Simulation summary

Formula & Symmetry & Case & Theory & Remark & Result \\
\hline
ordered Hf₀.₅Zr₀.₅O₂ & Pc, no. 7 & complex of Al incorporated on the Hf sublattice and W incorporated on the Hf sublattice (Al_Hf–W_Hf), polar orthorhombic phase, Hf and Zr in alternate (001) planes, charge -1, spin 1, about C1 symmetry, nucleus: W with 7 O at 1.98 to 2.31 Å, part of the defect and with the most spin & PBEsol on HSE06 geometries & - & spin density integrated over the atom's Voronoi cell 1.367 electrons \\
α-quartz SiO₂(101̄0), vicinal silanol density 7.6 nm⁻² & - & band of the Si-O stretch of OH bonded to Si (the higher in wavenumber of 2 such; 3 modes per cell) at the reacting site before the step O-H* + HfCl4 → O-HfCl3* + HCl, simulation cell of 1.3 nm² & DFT-PBEsol & not checked against measurements; rough, from few k-points & IR band intensity per simulation cell (sum over both field directions parallel to the surface) 110 km/mol \\
Y-doped monoclinic Hf₀.₇₅Zr₀.₂₅O₂ (P21/c) with Y on 12.5% of cation sites and charge-compensating vacancies on 3.12% of O sites & - & zero pressure, one Hf₂₁Zr₇Y₄O₆₂ SQS & DFT-PBEsol & not checked against measurements & tr(ε_∞)/3 4.88 \\
reaction SiH₄* + I* → SiH₃* + HI* on the Si/Ti-terminated Ti₅Si₃(0001) surface & - & - & optB88-vdW//rev-vdW-DF2 & the same calculation in rev-vdW-DF2 missed its lab check; the program warned about an electronic state; a much lower path may exist; the path's real top is probably higher; only an estimate, as no saddle converged & activation barrier with respect to the separately adsorbed reactants 3.10 eV \\